Computed values

r2SCAN+DMFT on the frontier bands at 600 K, paramagnetic gives calcite-type VBO₃ a gap of the paramagnet by DMFT on the frontier bands of 2.89 eV and a lasting local moment by DMFT on the frontier bands of 2 μB. r2SCAN+DMFT on the frontier bands at 600 K, paramagnetic gives ZnMo₂O₄ (space group Fd-3m) a gap of the paramagnet by DMFT on the frontier bands of 1.77 eV and a lasting local moment by DMFT on the frontier bands of 2.9 μB. r2SCAN+DMFT on the frontier bands at 600 K, paramagnetic predicts that CaVO₂ (space group R-3m) has a gap of the paramagnet by DMFT on the frontier bands of 3.77 eV and a lasting local moment by DMFT on the frontier bands of 3 μB. r2SCAN+DMFT on the frontier bands at 600 K, paramagnetic gives Ge₂MoO₆ (space group C2/c) a gap of the paramagnet by DMFT on the frontier bands of 2.67 eV and a lasting local moment by DMFT on the frontier bands of 2 μB.